Computed values

Crystal, Space group, System, Functional, Remark, Result
SnGeSi₄N₈, Pm, (001) plane strained biaxially by +0.8%, PET-OMAD-S (machine-learned potential), -, E_strained − E_unstrained 1.400 meV/atom; direction-averaged in-plane stress σ_ip (positive for tension) 2.434 GPa
niggliite (PtSn), -, -1.5% strain applied along the [0001] axis, PET-MAD-S 1.6 (machine-learned potential), -, E_strained − E_unstrained 4.024 meV/atom; σ_uniaxial (tensile > 0) -4.269 GPa
WO3, Pm-3m, -1% biaxial strain in the (001) plane, PBE, -, E_strained − E_unstrained 6.640 meV/atom; direction-averaged in-plane stress σ_ip (positive for tension) -6.959 GPa
PdSeS, Pca2₁, (001) plane strained biaxially by +1.5%, rVV10, -, E_strained − E_unstrained 3.441 meV/atom; direction-averaged in-plane stress σ_ip (positive for tension) 1.676 GPa
Na₂MgZnAs₂, P4̄m2, (001) plane strained biaxially by -2%, PBEsol, -, E_strained − E_unstrained 5.812 meV/atom; direction-averaged in-plane stress σ_ip (positive for tension) -2.026 GPa
Mg₃CdZn₂O₆, Cm, (001) plane strained biaxially by +2%, PBE, -, E_strained − E_unstrained 4.544 meV/atom; direction-averaged in-plane stress σ_ip (positive for tension) 2.891 GPa
Cd₂AsCl, R3m, (0001) plane strained biaxially by +2.4%, CHGNet 0.3.0+D3(BJ) (machine-learned potential), doubtful: it relaxed to a cell whose proportions differ from the given one's by over 8%, E_strained − E_unstrained 6.038 meV/atom; direction-averaged in-plane stress σ_ip (positive for tension) 1.532 GPa
K₂AgFeF₆, Fm3̄m, +1% strain applied along the [111] axis, CHGNet 0.3.0 (machine-learned potential), not the ground state, E_strained − E_unstrained 0.018 meV/atom; σ_uniaxial (tensile > 0) 0.063 GPa
AgAl₃, P4/mmm, (001) plane strained biaxially by -3%, r2SCAN, -, E_strained − E_unstrained 21.63 meV/atom; direction-averaged in-plane stress σ_ip (positive for tension) -7.659 GPa
K₂TaNbO₆, R3m, "+2.25% (0001) biaxial strain, out-of-plane dimension fixed", PBE, -, E_strained − E_unstrained 10.85 meV/atom; direction-averaged in-plane stress σ_ip (positive for tension) 5.742 GPa
Ta3VN4O4, Cm, -3% uniaxial strain along [010], SevenNet-l3i5+D3(BJ) (machine-learned potential), -, E_strained − E_unstrained 9.108 meV/atom; σ_uniaxial (tensile > 0) -7.128 GPa
Sn₂GeSi, C2/m, (100) plane strained biaxially by +4.5%, PW91, -, E_strained − E_unstrained 38.03 meV/atom; direction-averaged in-plane stress σ_ip (positive for tension) 4.345 GPa
CdHgSe₂, R3m, "-3% (0001) biaxial strain, out-of-plane dimension fixed", Stillinger-Weber (force field), -, E_strained − E_unstrained 20.47 meV/atom; direction-averaged in-plane stress σ_ip (positive for tension) -4.139 GPa
TaCo₂, Fd3̄m, (111) plane strained biaxially by +1%, PET-OMat-S (machine-learned potential), -, E_strained − E_unstrained 3.321 meV/atom; direction-averaged in-plane stress σ_ip (positive for tension) 4.095 GPa
CoCu, P63/mmc, -0.8% uniaxial strain along [1-100], MACE-MPA-0 (machine-learned potential), -, E_strained − E_unstrained 0.434 meV/atom; σ_uniaxial (tensile > 0) -1.501 GPa
AuInO₃, C2/c, (010) plane strained biaxially by -3%, PBE, -, E_strained − E_unstrained 16.46 meV/atom; direction-averaged in-plane stress σ_ip (positive for tension) -6.095 GPa
Co₆TiSiGe₅, P6mm, "uniaxial [0001] strain of +1.5%, laterally clamped", MACE-MPA-0 (machine-learned potential), -, E_strained − E_unstrained 3.388 meV/atom; σ_uniaxial (tensile > 0) 5.453 GPa
Mg₂CdZnSe₄, P4/mmm, (110) plane strained biaxially by -2.25%, SevenNet-0 (machine-learned potential), -, E_strained − E_unstrained 8.087 meV/atom; direction-averaged in-plane stress σ_ip (positive for tension) -2.721 GPa
HfZrS₂Se₂, Pm, +2.4% strain applied along the [010] axis, r2SCAN+rVV10, -, E_strained − E_unstrained 5.162 meV/atom; σ_uniaxial (tensile > 0) 2.885 GPa
InGaS2, P-6m2, +2.25% biaxial strain in the (0001) plane, PET-OMat-S+D3(BJ) (machine-learned potential), -, E_strained − E_unstrained 7.687 meV/atom; direction-averaged in-plane stress σ_ip (positive for tension) 2.269 GPa
ZrPCl, P3m1, (0001) plane strained biaxially by +0.8%, PET-OMat-S+D3(BJ) (machine-learned potential), -, E_strained − E_unstrained 1.282 meV/atom; direction-averaged in-plane stress σ_ip (positive for tension) 1.059 GPa
K₂SiF₆, Fm3̄m, (111) plane strained biaxially by +0.5%, PET-MAD-S 1.6+D3(BJ) (machine-learned potential), -, E_strained − E_unstrained 0.079 meV/atom; direction-averaged in-plane stress σ_ip (positive for tension) 0.220 GPa
In₂AlP₂As, Cm, -1% strain applied along the [010] axis, LDA, -, E_strained − E_unstrained 0.736 meV/atom; σ_uniaxial (tensile > 0) -0.987 GPa
CuAu-ordered GaAlAs₂, -, (001) plane strained biaxially by +1%, PBEsol, -, E_strained − E_unstrained 1.488 meV/atom; direction-averaged in-plane stress σ_ip (positive for tension) 1.069 GPa
Pb₆Sn₂Se₃Te₅, Amm2, "+1% (001) biaxial strain, out-of-plane dimension fixed", PET-OMat-S (machine-learned potential), -, E_strained − E_unstrained 2.173 meV/atom; direction-averaged in-plane stress σ_ip (positive for tension) 1.027 GPa
KNaI₂, R3̄m, (0001) plane strained biaxially by +3%, RPBE, -, E_strained − E_unstrained 4.075 meV/atom; direction-averaged in-plane stress σ_ip (positive for tension) 0.492 GPa
Sr₄RhTaO₈, C2/m, strained +4.5% in shear between [100] and [010], PBEsol, -, E_strained − E_unstrained 5.265 meV/atom; shear stress σ_s 2.692 GPa
arsenopyrite (FeAsS), -, (001) plane strained biaxially by -2.25%, r2SCAN, -, E_strained − E_unstrained 19.08 meV/atom; direction-averaged in-plane stress σ_ip (positive for tension) -9.973 GPa
elpasolite Cs₂LiYCl₆, -, "+1% (110) biaxial strain, out-of-plane dimension fixed", PBE, -, E_strained − E_unstrained 0.656 meV/atom; direction-averaged in-plane stress σ_ip (positive for tension) 0.430 GPa
Co3NiSi4, R3, +1.5% biaxial strain in the (0001) plane, PET-OMat-S (machine-learned potential), -, E_strained − E_unstrained 5.632 meV/atom; direction-averaged in-plane stress σ_ip (positive for tension) 5.508 GPa
ZnCdBi₄O₁₂, Pm, (100) plane strained biaxially by -1.6%, PBE, -, E_strained − E_unstrained 3.946 meV/atom; direction-averaged in-plane stress σ_ip (positive for tension) -2.573 GPa
Ba₂CaWO₆, I4/m, (110) plane strained biaxially by -4.5%, PET-OMAD-S (machine-learned potential), -, E_strained − E_unstrained 55.10 meV/atom; direction-averaged in-plane stress σ_ip (positive for tension) -14.71 GPa